r2SCAN meta-GGA run on Ba2InGa2 (C2/c) finished: lightness in the CIE L*a*b* color space = 78, CIELAB a* (+ red, − green) = 1, b* value = 4, chroma in the CIE L*a*b* colour space = 4
HSE06 hybrid DFT run on MnIn2SbO8 (Cmmm) finished: theoretical smallest direct band-gap energy E_g,dir = 0.46 eV